compound	system	theory	remark	result
GaAlAs2 (P-4m2) with a substitutional Cd concentration of 3.4×10²⁰/cm³ (3.12% of Al lattice sites)	atomically ordered alloy, neutral dopants on a regular lattice, r2SCAN cell of the dopant-free crystal, SOC off	LAK on r2SCAN geometries	not checked against measurements	EF depth below EV (undoped host in the RBA, same hole density p) 0.120 eV; N(EF) of the undoped host with rigid bands at the same hole concentration 4.6e+21 per eV per cm³
an O vacancy near the interface of SiO2 on Si0.5Ge0.5(001) strained to Si	5.7 Å into the amorphous SiO2 from interface 1, total charge 0, reaction: Si-Si + HF → Si-F + H-Si	r2SCAN+rVV10 + transition-state theory with a kT/h prefactor	one path at one site in one model; not checked against measurements	log10 of the reverse-reaction rate per second with zero-point vibrational energy correction, 125 °C -32.9; log10 of the reverse-reaction rate per second with zero-point vibrational energy correction, 400 °C -14.0